[PBE0-D3(BJ)//ωB97X-D3(BJ)] gaseous MoCl3(OEt), name: trichloro(ethoxo)molybdenum (remark: the singlet is spin-contaminated, so the true gap is probably about twice this): S–T gap E_singlet − E_triplet (without ZPVE) = 0.35 eV
[PBE0-D3(BJ)//ωB97X-D3(BJ)] gaseous Bi(vinyl), name: vinylbismuth (remark: the singlet is spin-contaminated, so the true gap is probably about twice this): S–T gap E_singlet − E_triplet (without ZPVE) = 0.30 eV
[r2SCAN-D4//ωB97X-D3(BJ)] gaseous CuFCl⁺, triplet, cation of: chlorofluorocopper (remark: the singlet is spin-contaminated, so the true gap is probably about twice this; a ground state's spin is unsure; an electronic state is unsure): S–T gap E_singlet − E_triplet (without ZPVE) = 0.19 eV
[r2SCAN-D4//ωB97X-D3(BJ)] gaseous MoOCl(NEtMe), name: chloro(ethylmethylamido)oxomolybdenum (remark: the singlet is spin-contaminated, so the true gap may differ much; a ground state's spin is unsure): S–T gap E_singlet − E_triplet (without ZPVE) = 0.07 eV
[ωB97M-V//ωB97X-D3(BJ)] gaseous Ti(OMe)⁻, triplet, anion of: methoxotitanium (remark: the singlet is spin-contaminated, so the true gap is probably about twice this): S–T gap E_singlet − E_triplet (without ZPVE) = 0.40 eV
[r2SCAN-D4//ωB97X-D3(BJ)] gaseous RhMeF⁺, triplet, cation of: fluoro(methyl)rhodium (remark: the singlet is spin-contaminated, so the true gap may differ much): S–T gap E_singlet − E_triplet (without ZPVE) = 0.24 eV
[r2SCAN-D4//ωB97X-D3(BJ)] gaseous PtO(OH)⁻, triplet, anion of: hydroxooxoplatinum (remark: the singlet is spin-contaminated, so the true gap is probably about twice this): S–T gap E_singlet − E_triplet (without ZPVE) = 0.28 eV
[B2GP-PLYP-D3(BJ)//ωB97X-D3(BJ)] gaseous MoCl3(NCMe)2⁺, triplet, cation of: bis(acetonitrile)trichloromolybdenum (remark: the singlet is spin-contaminated, so the true gap is probably about twice this): S–T gap E_singlet − E_triplet (without ZPVE) = 0.35 eV
[B2GP-PLYP-D3(BJ)//ωB97X-D3(BJ)] gaseous TiCl⁻, triplet, anion of: titanium monochloride (remark: the singlet is spin-contaminated, so the true gap is probably about twice this): S–T gap E_singlet − E_triplet (without ZPVE) = 0.52 eV
[r2SCAN-D4//ωB97X-D3(BJ)] gaseous NiCl2(NH3), name: amminedichloronickel (remark: the singlet is spin-contaminated, so the true gap may differ much): S–T gap E_singlet − E_triplet (without ZPVE) = 0.45 eV
[ωB97M-V//ωB97X-D3(BJ)] gaseous ReBr5, name: rhenium pentabromide (remark: the singlet is spin-contaminated, so the true gap is probably about twice this): S–T gap E_singlet − E_triplet (without ZPVE) = 0.31 eV
[ωB97M-V//ωB97X-D3(BJ)] gaseous WSF⁺, triplet, cation of: fluorosulfidotungsten (remark: the singlet is spin-contaminated, so the true gap is probably about twice this): S–T gap E_singlet − E_triplet (without ZPVE) = 0.26 eV
[B2GP-PLYP-D3(BJ)//ωB97X-D3(BJ)] gaseous Bi(OMe), name: methoxobismuth (remark: the singlet is spin-contaminated, so the true gap is probably about twice this): S–T gap E_singlet − E_triplet (without ZPVE) = 0.29 eV
[ωB97M-V//ωB97X-D3(BJ)] gaseous VCl2⁺, triplet, cation of: vanadium dichloride (remark: the singlet is spin-contaminated, so the true gap is probably about twice this): S–T gap E_singlet − E_triplet (without ZPVE) = 0.44 eV
[B2GP-PLYP-D3(BJ)//ωB97X-D3(BJ)] gaseous MoOF⁻, triplet, anion of: fluorooxomolybdenum (remark: the singlet is spin-contaminated, so the true gap is probably about twice this): S–T gap E_singlet − E_triplet (without ZPVE) = 0.28 eV
[ωB97M-V//ωB97X-D3(BJ)] gaseous SbO⁻, triplet, anion of: antimony monoxide (remark: the singlet is spin-contaminated, so the true gap is probably about twice this): S–T gap E_singlet − E_triplet (without ZPVE) = 0.21 eV